Calculated properties

Crystal	Symmetry	Theory	Result
Ca5Pd6In	Immm	r2SCAN meta-GGA	field gradient Vzz (In) -2.83 ×10²¹ V/m²; field gradient's asymmetry (In) 0.29; quadrupole coupling size (In) 52.8 MHz; highest NQR line (In) 8.75 MHz
bismuth aluminum bromide (BiAlBr$_{6}$)	P-1, triclinic	r2SCAN shifted to the HSE06 gap + SOC	refractive index at 589 nm (at 30° from c) 2.17; refractive index at 589 nm (at 49° from b) 2.22; refractive index at 589 nm (at 31° from a) 2.24
francium potassium hydride (Fr$_{2}$K$_{3}$H$_{5}$)	C2/m, monoclinic	r2SCAN+rVV10	formation energy -0.26 eV per atom
Ba2SrCa7	Cmmm	r2SCAN meta-GGA	mean Bader charge (Ba) 0.51 e; mean Bader charge (Sr) 0.84 e; mean Bader charge (Ca) -0.19 e